DFT results

Compound; Case; Functional; Shortest bond length from Mo to the ligand's phosphoryl O [Å]; Longest bond length from Mo to the ligand's phosphoryl O [Å]; Bond length from Mo to oxo [Å]; Shortest bond length from Mo to water [Å]; Longest bond length from Mo to water [Å]
aqueous [MoO2(H2PO4)2(H2O)2]; "distorted octahedral, singlet, ligand bound by 2 phosphoryl O, protonated at phosphoryl O ×4; ligand, in any protonation state: phosphate"; B3LYP-D4/C-PCM with no outer waters; 1.963; 1.974; 1.691; 2.304; 2.433